DFT results

According to DFT-PBEsol, In2Cu3Sb in P4/mmm has a DOS within ~0.2 eV of EF of 0.350 states/eV per atom.
According to DFT (LDA), MoTaSnS6 in P3m1 has a DOS within ~0.2 eV of EF of 0.344 states/eV per atom.